Computed values

| Crystal | Case | Method | Remark | Result |
|---|---|---|---|---|
| amorphous In-Zn-O with In:Zn = 1:3 | O atom (bonded to 1 In and 3 Zn; 2.51 Å from the defect) at an O vacancy with one H 4.1 Å away (charge -1; as H on metal; the missing O was bonded to 1 In and 3 Zn; the metals nearest to the vacant site are In at 1.4 Å, Zn at 1.8 Å, Zn at 2.1 Å, Zn at 2.7 Å and Zn at 3.3 Å) | r²SCAN | not checked against measurements; a learned potential made the glass; it may ionize in a larger cell; metals trap two of the electrons, and in HSE06 such forms are almost never as stable as charge +1; without the cell's charged background, about 0.2 eV higher per unit of positive charge; with the core hole its sign may differ | initial-state contribution to the O 1s binding energy shift from the average over O atoms in the defect-free film -0.18 eV; initial-state O 1s core-level shift (CLS) from the same atom's binding energy in the pristine structure -0.48 eV |
| Hf–N hydrolysis step in wet etching of surface-oxidized hafnium nitride by aqueous acid (H3O⁺ on the Hf(OH)3-NH2 cluster) | explicit solvation by 3 extra waters, 1 molar etchant, hydrolytic mechanism | PBE0-D3(BJ)/SMD//B3LYP-D4 | this method missed its lab check; the metal has fewer neighbors than in many solids, so may react far more easily than its film; the metal may hold too few waters; ωB97M-V's barriers on metals are below measured ones | effective activation Gibbs energy at 25 °C (maximum rise above the lowest preceding minimum, reactants included) 50.1 kJ/mol; log10 of the pseudo-first-order Eyring rate constant per bond in s⁻¹ at 25 °C and 1 mol/L etchant 4.0 |